## CdAl4SbAs3Se in Pm, +2.25% biaxial strain in the (100) plane, other dimensions held
DFT-HSE06 results
average nearest-neighbor distance: 2.519 Å
min. Cd–1NN distance: 2.652 Å
longest Cd–X distance (X = first-shell neighbor): 2.798 Å

## scheelite-type HfGeO₄, (110) in-plane biaxial strain of +2.4%, no out-of-plane cell relaxation
DFT-r2SCAN results
average nearest-neighbor distance: 1.847 Å
min. Ge–1NN distance: 1.789 Å
longest Ge–X distance (X = first-shell neighbor): 1.799 Å

## Ag₂MoTe₄ in I4̄2m, No. 121
rev-vdW-DF2 results
average nearest-neighbor distance: 2.655 Å
lattice parameter a: 6.112 Å
unit-cell edge length c: 11.47 Å
average distance from the Ag site to its 6 nearest neighbors: 2.854 Å

## Mg₇Se₅Te₂ in R3m, No. 160, +2% strain along the [112̄0] axis, no transverse cell relaxation
DFT-r2SCAN results
average nearest-neighbor distance: 2.610 Å
min. Mg–1NN distance: 2.582 Å
longest Mg–X distance (X = first-shell neighbor): 2.804 Å